Computed values

C₃CrTiW (P3m1) was studied in DFT (r2SCAN), where its density of states within about 0.2 eV of the Fermi level equals 0.275 states/eV per atom, its spin polarisation near the Fermi level equals 15.72 % and its largest spin moment on one atom equals 2.201 μB.

Rb2Ga2SiGe (P-6m2) (+3% biaxial strain in the (0001) plane) was studied in DFT (r2SCAN), where its volume equals 31.1 Å³ per atom.

AgCuMg₄ (I422) was studied in DFT (PBEsol), where its volume equals 18.9 Å³ per atom.

Br₅K₂STa (I4mm) was studied in DFT (r2SCAN) (remark: without LO-TO splitting), where its top optical phonon equals 477 cm⁻¹.

PbSc (Cmcm) was studied in DFT (r2SCAN) (remark: without LO-TO splitting), where its top optical phonon equals 202 cm⁻¹.

ordered Cs₀.₅Rb₀.₅PbI₃ (Pmn2₁) was studied in rMS-RPBEl (remark: doubtful), where its hole mass (harmonic mean over directions) equals 1.784 m_e.

ordered Mg₀.₅Cd₀.₅S₀.₅Se₀.₅ (Pmm2) (+1.6% equibiaxial strain in (010)) was studied in DFT (r2SCAN), where its lattice constant a equals 4.240 Å, its lattice constant b equals 4.132 Å, its lattice constant c equals 5.961 Å, its density equals 3.939 g/cm³, its mean distance to the nearest neighbour equals 2.529 Å and its shortest distance from Mg to its first shell of neighbours equals 2.488 Å.

Within MACE-MPA-0 (machine-learned potential), MnRuP4 (P2/m) (on the lattice of MnRuAs4) is found to have a lowest optical phonon at the zone centre (negative if imaginary) of 131.9 cm⁻¹.

Within DFT-LDA, In4SiGeS2Te4 (Amm2) is found to have a density of states within about 0.4 eV of the Fermi level of 0.414 states/eV per atom.

AcF₂I (P-3m1) (uniaxial strain ∥ [1-100]: -0.8%) was studied in r²SCAN+D3(BJ), where its lattice constant a equals 4.330 Å, its lattice constant c equals 11.80 Å, its density equals 6.754 g/cm³, its mean distance to the nearest neighbour equals 2.736 Å, its shortest distance from I to its first shell of neighbours equals 3.417 Å and its longest distance from I to its first shell of neighbours equals 3.582 Å.

Within DFT (PBEsol), KSe₄TeTl (Cm) (remark: doubtful) is found to have a static permittivity of 30.4.

Sr2Se3S3 (P1) was studied in PET-MAD-S 1.6 (machine-learned potential), where its shear modulus (Hill average) equals 11.00 GPa, its Young's modulus (Hill average) equals 29.71 GPa, its highest zone-centre vibration of the computed cell equals 372.2 cm⁻¹, its energy of mixing from SrSe3 and SrS3 in the Pc structure equals 4.539 meV/atom, its Poisson's ratio (Hill average) equals 0.351 and its longitudinal speed of sound in a polycrystal equals 3.488 km/s.

Within DFT (r2SCAN), ordered YSc₀.₅In₀.₅N₂ (P4/mmm) (+1.5% equibiaxial strain in (001)) is found to have an energy relative to the unstrained cell of 6.566 meV/atom and a mean in-plane stress, positive in tension of 5.018 GPa.

CuIn₂LiTe₄ (I-42m) was studied in PET-OMat-S (machine-learned potential), where its lowest optical phonon at the zone centre (negative if imaginary) equals 44.61 cm⁻¹.

Within DFT (r2SCAN), CdPd₂Pt₂ (Immm) is found to have a density of 15.04 g/cm³, a mean distance to the nearest neighbour of 2.738 Å, a lattice constant a of 2.812 Å, a lattice constant b of 4.041 Å, a lattice constant c of 13.90 Å and a mean distance from the Cd site to its 12 nearest neighbours of 2.831 Å.

HfMo₂O₈ (P-3m1) was studied in vdW-DF2 (remark: doubtful: the cell is unstable against strain in DFT), where its elastic constant C44 equals 13.83 GPa and its Poisson's ratio (Hill average) equals 0.274.